First-principles data

With HSE06 hybrid DFT, we obtain for a marcasite-type nickel diselenide(001) slab [Pnnm, orthorhombic] (3.6 Å film) (remark: doubtful) a CBM depth below vacuum of 4.52 eV.